First-principles data

At the GGA-PBEsol level, rhombohedral Zr₂Ti₃N₅ (space group R3̄m) (P = 4.5 GPa) shows a unit cell dimension a of 3.065 Å, a c lattice constant of 37.45 Å, a calculated density of 6.477 g/cm³, an average nearest-neighbor distance of 2.144 Å, a shortest Ti–neighbor distance in the first coordination shell of 2.122 Å and a largest Ti–ligand distance in the first coordination shell of 2.124 Å.